Simulation summary

Crystal	Symmetry	Case	Method	Remark	Result	lab value
Zr₂CN	Pm	-	SCAN	-	computed bandgap 0.00 eV	-
tetragonal GeO₂	-	+2% biaxial strain in the (100) plane, other dimensions held	r2SCAN+D3(BJ)	-	computed bandgap 1.74 eV	unstrained GeO2 (rutile, P42/mnm): band gap = 4.68 eV
ordered Sn₀.₁₂₅Ge₀.₈₇₅	Cm	-	DFT (PBE)	-	D(E) averaged from about 0.2 eV below to about 0.2 eV above E_F 0.047 states/eV per atom	-
SrPtSb	P-6m2	-	DFT (PBE)	-	D(E) averaged from about 0.2 eV below to about 0.2 eV above E_F 0.487 states/eV per atom; average v_F 6.123 10⁵ m/s	-
HfW	Cmmm	-	DFT (PBE)	-	computed bandgap 0.00 eV	-
ordered Mo₀.₅W₀.₅AlN₂	P3m1	-1.5% uniaxial strain along [0001]	SevenNet-0 (machine-learned potential)	-	V/N 11.6 A^3/atom	-
ordered Sn₀.₅Ge₀.₂₅Si₀.₂₅O₂	Pm	-3% biaxial strain in the (001) plane	DFT (PBEsol)	-	maximum first-shell Si–neighbour separation r_max 1.862 Å; out-of-plane strain ε_⊥ for the (001) orientation 3.419 %	-
TiNi₃	Pm-3m	on the lattice of TiPt3	r2SCAN meta-GGA	-	bulk modulus 38 GPa	-
ordered LuGa₀.₅Al₀.₅O₃	Cm	-	r2SCAN meta-GGA	-	ΔH_f -3.14 eV/atom	-
zinc-blende GaN	F-43m	-	rVV10	-	bulk modulus 164 GPa	GaN (hexagonal, P63mc): bulk modulus = 188 GPa
Ge₅C₃	P-43m	+2% uniaxial strain along [001]	r2SCAN meta-GGA	without LO-TO splitting	highest optical phonon frequency at Γ 610 1/cm	-
Sr₃ZrHfTiO₉	Amm2	at 5 GPa	DFT-LDA	-	conduction-band effective mass 0.61 mₑ	-
Ga₂NAs	Cm	+1% biaxial strain in the (001) plane	vdW-DF-cx	-	computed bandgap 0.00 eV	-
ordered CdS₀.₅Se₀.₅	P-4m2	-1% uniaxial strain along [100]	Stillinger-Weber (force field)	without LO-TO splitting	highest optical phonon frequency at Γ 369 1/cm	-
Na₂GeS₃	Cmc2₁	-	r2SCAN meta-GGA	-	density ρ 2.393 g cm⁻³; nearest-neighbor distance averaged over all atoms 2.389 Å; lattice parameter a 13.15 Å; b 7.732 Å; cell length c 5.864 Å; average Na-site bond length (4 nearest neighbors) 2.813 Å	Na2GeS3 (monoclinic, P21/c): density = 2.6 g/cm³ (calculated from lattice parameters, X-ray)
Ti₇V	P-6m2	-	GFN1-xTB (tight binding)	-	shear modulus (VRH average) 54.09 GPa; Young's modulus E in the Hill approximation 143.7 GPa; elastic constant C11 231.2 GPa; elastic constant C12 116.1 GPa; elastic constant C13 88.70 GPa; elastic constant C33 209.1 GPa	-
ordered In₀.₄Ga₀.₄Al₀.₂P	R3m	-	GFN1-xTB (tight binding)	-	V/N 23.6 A^3/atom	-
trigonal Mg₃As₂	-	-2% biaxial strain in the (10-10) plane	revTPSS	-	conduction-band effective mass 0.31 mₑ	-
ordered Sc₀.₅Al₀.₅N	P4/mmm	-	PET-MAD-S 1.6+D3(BJ) (machine-learned potential)	-	lowest optical phonon frequency at Γ (imaginary shown as negative) 194.7 1/cm	-
CdZnTe2	R-3m	-	DFT (PBEsol)	-	lattice parameter a 4.097 Å; cell length c 20.33 Å; density ρ 7.301 g cm⁻³; nearest-neighbor distance averaged over all atoms 2.876 Å	-
CdCoO₃	P4/mmm	at 8 GPa	DFT (PBEsol)	-	lattice parameter a 3.585 Å; cell length c 3.819 Å; density ρ 7.421 g cm⁻³; nearest-neighbor distance averaged over all atoms 1.964 Å; d_min(Co–first shell) 1.793 Å; maximum first-shell Co–neighbour separation r_max 1.909 Å	-
TaWTe₄	P-6m2	-	rVV10	-	D(E) averaged from about 0.2 eV below to about 0.2 eV above E_F 0.541 states/eV per atom; shear modulus (VRH average) 24.41 GPa; Young's modulus E in the Hill approximation 60.68 GPa; elastic constant C11 108.5 GPa; elastic constant C12 31.79 GPa; elastic constant C13 14.24 GPa	-
NbSi₇C₈	P3m1	-	SevenNet-0 (machine-learned potential)	-	V/N 10.9 A^3/atom	-
CsInTi₂O₆	P4/mmm	-	DFT (PBE)	-	density ρ 5.819 g cm⁻³; nearest-neighbor distance averaged over all atoms 2.109 Å; lattice parameter a 4.043 Å; cell length c 7.673 Å; average Ti-site bond length (6 nearest neighbors) 1.998 Å	-
zinc-blende GaAs	F-43m	+1.5% shear strain between [110] and [001]	DFT (PBEsol)	-	conduction-band effective mass 0.03 mₑ	unstrained GaAs (cubic, F-43m): electron mass = 0.067 m_e (300 K)
Sr₃SbCl₃	Pm-3m	-	PET-OMat-S+D3(BJ) (machine-learned potential)	-	shear modulus (VRH average) 18.81 GPa; Young's modulus E in the Hill approximation 46.49 GPa; elastic constant C11 76.28 GPa; elastic constant C12 5.89 GPa; elastic constant C44 12.02 GPa; Hill-averaged Poisson ratio 0.236	-
TiSnS4	-	sheet	DFT (PBE)	-	D(E) averaged from about 0.2 eV below to about 0.2 eV above E_F 0.138 states/eV per atom	-
NiFe	P4mm	-1.5% biaxial strain in the (001) plane, other dimensions held	EAM (force field)	-	E_strain 8.638 meV per atom; average of the two in-plane principal stresses (tension taken as positive) -9.066 GPa	-
TiNi6Ge3Si3	P-6m2	-	PET-OMat-S (machine-learned potential)	-	V/N 12.7 A^3/atom	-
PbSnAs₂	-	two-dimensional structure	DFT (PBEsol)	doubtful	EA 3.70 eV	-
SnReTe4	P2/m	-	MS2	-	computed bandgap 0.00 eV	-
AgNiPCl	R3m	-	DFT (PBE)	doubtful: it includes the strain energy of another functional's geometry	ΔH_f -0.16 eV/atom	-